Calculated properties

Crystal & Case & Functional & Remark & Energy relative to its polar form at 2 V/nm [meV per 10-atom cell] \\
\hline
a CuInP2S6-type monolayer of CuGaP2S6 at the transition state of uniform polarization reversal & the polar form is taken with its dipole pointing up, in an applied vertical field D/ε0, positive upward, atoms held fixed & DFT (PBEsol) & not checked against measurements & 203.53 \\